## one Ni atom on free-standing monolayer 1H-MoS2 with a vacancy of one Mo and three of its S neighbours (cut from the upper face), where it lands from above
r2SCAN+rVV10 results
remark: this method missed its lab check
height above the sheet's mid-plane: -0.39 Å

## a free-standing (001) film of 8 cation layers cut from antipolar orthorhombic (Pbca) Hf0.5Zr0.5O2, indexed on a 10.0 × 5.2 × 5.1 Å cell, Hf and Zr in alternate planes, bare
one-shot HSE06 on r2SCAN+rVV10 orbitals and geometries results
remark: not checked against measurements; the k-mesh can miss a band edge
electron affinity (from the bulk band edge, mean of both faces): 2.30 eV

## hexagonal Lu5Ge3 (space group P6_3/mcm), structure optimized with r2SCAN
LAK + Boltzmann transport with a constant mean free path results
remark: the same calculation in r2SCAN missed its lab check
ordinary weak-field Hall coefficient at 295 K (negative if electron-like) (field along a): -6.59 ×10⁻¹⁰ m³/C
ordinary weak-field Hall coefficient at 295 K (negative if electron-like) (field along c): -21.5 ×10⁻¹⁰ m³/C
ordinary weak-field Hall coefficient at 295 K (negative if electron-like) (averaged over directions): -11.6 ×10⁻¹⁰ m³/C

## GaN in the NaCl (B1) structure containing 16.7% magnesium and 16.7% zirconium on the metal sites, cell and ions relaxed to zero stress, single Ga32Mg8Zr8N48 SQS cell
LDA results
remark: the same calculation in r2SCAN+rVV10 missed its lab check
energy relative to the wurtzite phase: 370.2 meV per formula unit

## HfO2:Al,V (6.25 and 6.25 cat%, respectively) in the monoclinic P21/c phase, cell and ions relaxed to zero stress, single Hf28Al2V2O64 SQS cell
r2SCAN+rVV10 results
effective coordination number of O: 3.1
mean bond length of O: 2.070 Å

## gaseous GeCl2(OtBu), name: (tert-butoxo)dichlorogermanium
binary-encounter-Bethe (BEB) theory on Hartree-Fock orbitals with an ωB97M-V threshold results
remark: not checked against measurements
peak total electron-impact ionization cross section: 20.2 Å²
electron energy at the peak of the ionization cross section: 76 eV

## gaseous YI, name: yttrium monoiodide
CCSD(T)//ωB97X-D3(BJ) results
remark: not checked against measurements; probably a little low, as the bonds to iodine come out too short
vertical electron affinity: 0.60 eV
anion vertical detachment energy: 0.80 eV

## gas-phase dissociation SeH(iPr) → SeH + iPr
CCSD(T)//ωB97X-D3(BJ) results
remark: not checked against measurements
bond dissociation energy at 0 K: 2.59 eV

## clean Mo(110), C atom (bonded to 2 H, C and Ru, and to Mo of the surface) of intact adsorbed RuCpEt(CO)2, at a coverage of 0.89/nm²
r2SCAN ΔSCF on r2SCAN+rVV10 geometries results
remark: its lab check passed, but had no case like this
core-level C 1s binding energy (from the Fermi level, calibrated to one measured line): 284.00 eV

## 4H-silicon carbide, calcium replacing silicon (Ca_Si), at a cubic (k) Si lattice site, total spin moment 1 μB in the +1 charge state and 2 μB in the 0 charge state
HSE results
remark: the spin is unsure; may be a broken-symmetry spin state; from an extrapolated curve; such barriers missed their lab check, and real ones can be far lower
classical capture barrier from the configuration-coordinate curves (hole capture at charge 0): 0.03 eV

## free-standing (100) film of 3 cation layers cut from body-centred tetragonal (P42/mnm) GaN, indices defined for lattice constants 5.5, 5.5, 3.2 Å, nothing adsorbed
r2SCAN+rVV10 results
remark: not checked against measurements
mean cation Bader charge in cation layer 1 (counted from the surface, mean of both faces): 1.60 e
mean cation Bader charge in cation layer 2 (counted from the surface, mean of both faces): 1.62 e

## gaseous CHF2O, name: difluoromethoxy radical
PBE0-D3(BJ)//ωB97X-D3(BJ) results
remark: not checked against measurements
vertical ionization energy: 13.02 eV
adiabatic ionization energy (the cation is rearranged): 7.40 eV
vertical electron affinity: 2.93 eV
anion vertical detachment energy: 4.24 eV

## gas-phase reaction AuMe(SMe2) → AuMe + Me2S
CCSD(T)//PBE0-D3(BJ) results
bond dissociation enthalpy at 298 K: 127.9 kJ/mol

## a 5-layer stack of WSe2 in AbA BcB AbA CaC AcA stacking, sites lettered from the bottom, anions in capitals
optB86b-vdW results
remark: not checked against measurements
valence band maximum relative to the vacuum above: -4.989 eV
conduction band minimum relative to the vacuum above: -3.937 eV

## adlayer of MeCp on Al/Sc-terminated Al3Sc(111), supercell area of 2.03 nm²
r2SCAN+rVV10//rev-vdW-DF2 results
remark: not checked against measurements; the surface itself rearranges
mean formation energy per adsorbate (2.5 per nm², against CH4(g) and H2(g)): 5.95 eV
mean formation energy per adsorbate (3.0 per nm², against CH4(g) and H2(g)): 6.08 eV
mean formation energy per adsorbate (3.4 per nm², against CH4(g) and H2(g)): 6.27 eV
mean formation energy per adsorbate (3.9 per nm², against CH4(g) and H2(g)): 6.63 eV

## bare (111) face of Cu2O, surface O atom (bonded to 3 Cu, and to Hf of the adsorbate; 0.3 Å above the adsorbate-free surface's top heavy atom; one of 2 alike) beside the adsorbed product of the step HfCl4 → HfCl3* + Cl*, at a coverage of 0.81/nm²
r2SCAN ΔSCF on r2SCAN+rVV10 geometries results
remark: its lab check passed, but had no case like this; another termination may be more stable; the surface is metastable, as it has a lower form; the product may have lower forms; less sure, as electrons probably drifted into a level that the hole pulls down
core-level O 1s binding energy (from the vacuum level of the adsorbate-free surface, calibrated to one measured line): 535.61 eV
core-level O 1s binding-energy shift (relative to the substrate's own line): -0.12 eV
final-state (screening) part of the O 1s shift (relative to the substrate's own line): 0.06 eV

## H-terminated Ge(100)-(2×1), one H per surface dimer atom, SiH2Cl2 adsorbed, 1.28 nm² periodic slab, gas held at 10 Pa
transition-state theory on rev-vdW-DF2//r2SCAN+rVV10 results
remark: not checked against measurements
log10 of the equilibrium fractional coverage by the intact molecule, ignoring reactions (250 °C): -9.9

## orthorhombic Fe3Al2Si4 (space group Cmcm), r2SCAN-relaxed structure, a < c < b
LAK results
ballistic conductance per area (across the (001) plane): 0.0766 ×10¹⁵ S/m²
ballistic conductance per area (across the (100) plane): 0.533 ×10¹⁵ S/m²
ballistic conductance per area (across the (010) plane): 0.0804 ×10¹⁵ S/m²
ballistic conductance per area (across the (110) plane): 0.512 ×10¹⁵ S/m²
ballistic conductance per area (across the (101) plane): 0.502 ×10¹⁵ S/m²
ballistic conductance per area (across the (011) plane): 0.0798 ×10¹⁵ S/m²

## the reaction N(CH3)3* → CH3N(CH2)CH3* + H* on Ru(0001)
rev-vdW-DF2 results
remark: this method missed its lab check
activation barrier from the adsorbed reactant: 0.64 eV
energy of the transition state relative to the gas-phase reactant: -0.67 eV

## gas-phase silylation IrCp(CO)2 + SiH4 → Ir(SiH3)(CO)2 + CpH
CCSD(T)//ωB97X-D3(BJ) results
remark: not checked against measurements
reaction enthalpy at 298 K: 156.3 kJ/mol

## SiHCl3* dissociation to SiHCl2* + Cl* on Si-terminated RhSi(011), a MnP-type structure indexed with b < a < c
harmonic transition-state theory on rev-vdW-DF2 results
remark: this method missed its lab check on barriers; the path may rise further; only an estimate, as no saddle converged
log10 of the forward rate constant in s⁻¹ (200 °C): 10.7
log10 of the forward rate constant in s⁻¹ (300 °C): 11.0
log10 of the forward rate constant in s⁻¹ (400 °C): 11.2
log10 of the backward rate constant in s⁻¹ (300 °C, per site at unit coverages): -1.6
log10 of the reaction probability per collision from the gas (300 °C): -1.0

## abstraction SiH2Cl2(g) + CF3(g) → SiHCl2(g) + CHF3(g)
CCSD(T)//ωB97X-D3(BJ) results
reaction enthalpy at 298 K: -60.6 kJ/mol

## gaseous MoMeF4, name: tetrafluoro(methyl)molybdenum
B2GP-PLYP-D3(BJ)//ωB97X-D3(BJ) results
remark: not checked against measurements
vertical ionization energy: 9.52 eV
vertical electron affinity: 1.87 eV
adiabatic electron affinity: 2.75 eV
anion vertical detachment energy: 3.38 eV

## InGaZnO4 in the amorphous phase, O atom (bonded to 1 In, 1 Ga and 1 Zn; 3.12 Å from the defect) at an O vacancy holding one H (charge +1; as H on metal; the missing O was bonded to 3 In and 1 Zn; nearest metals Zn at 2.1 Å, In at 2.1 Å, In at 2.6 Å, In at 2.8 Å and Ga at 3.0 Å)
HSE06 on r2SCAN geometries results
remark: such values missed their lab check; a learned potential made the glass; the structure isn't a minimum in HSE06
quadrupole coupling C_Q of ¹⁷O: 5.13 MHz

## Re(OH)⁺ + O dissociation pathway of isolated ReO(OH)⁺
ωB97M-V//ωB97X-D3(BJ) results
remark: not checked against measurements
dissociation energy at 0 K: 5.92 eV

## Sr-substituted wurtzite Zn0.67Mg0.33O (8.33% cation-site substitution), cell and ions relaxed to zero stress, single Zn28Mg16Sr4O48 SQS cell
r2SCAN+rVV10 results
mean Born effective charge of O (perpendicular to c): -2.00 e
mean Born effective charge of O (along c): -2.05 e

## Mn solute atom at the [001] symmetric tilt Σ5 (210) grain boundary in face-centred cubic Rh, 1 solute atom per 0.81 nm²
RPBE results
remark: only its sign in r2SCAN was checked against measurements
Rice-Wang change in the work of separation per solute atom (negative if embrittling) (solute at its most stable site on either fracture surface): -0.29 eV

## gas-phase dissociative ionization e⁻ + ZnEt(NH2) → ZnEt + NH2⁺ + 2 e⁻
PBE0-D3(BJ)//ωB97X-D3(BJ) results
remark: not checked against measurements
thermochemical threshold energy at 0 K: 14.52 eV

## bare β-Ga2O3(010), top Ga atom (originally bonded to 3 O) carrying 3 Cl and 1 CO (the surface has 3 H on its O atoms), 1.37 nm² cell
r2SCAN+rVV10 results
remark: a state may be metastable; the surface is metastable, as it has a lower form
Bader charge of the Ga atom: 1.82 e
total Bader charge of the ligands: -1.82 e
outward displacement of the Ga atom: 2.04 Å
length of the Ga atom's shortest bond to the surface: 1.86 Å
number of the Ga atom's remaining bonds to the surface: 2

## gas-phase dissociative ionization e⁻ + MoO2(NMe2)2 → MoO2(NMe2)⁺ + NMe2 + 2 e⁻
r2SCAN-D4//ωB97X-D3(BJ) results
remark: not checked against measurements
thermochemical threshold energy at 0 K: 11.12 eV

## ligand dissociation Al(CH2CHCH2)(N(CH3)2)* → Al(CH2CHCH2)* + N(CH3)2* on the Al/Ir-terminated (110) facet of IrAl
optB88-vdW//rev-vdW-DF2 results
remark: the same calculation in rev-vdW-DF2 missed its lab check
activation barrier from the adsorbed reactant: 1.04 eV

## AlN(10-10), with one NH2 on each top Al and one H on each top N, reaction N-AlMe2* + N → N-AlMe(CH2)* + NH (hydrogen abstraction by a radical; following N-H* + AlMe3 → N-AlMe2* + CH4; the grafted Al is bonded to one N and one NH2 of the surface), 0.93 nm² cell
r2SCAN+rVV10 results
zero-point correction to the activation barrier (from the adsorbed state): -0.17 eV
zero-point correction to the transition-state energy (relative to the separated reactants): -0.16 eV
zero-point correction to the reaction energy (from the separated reactants to the separated products): -0.15 eV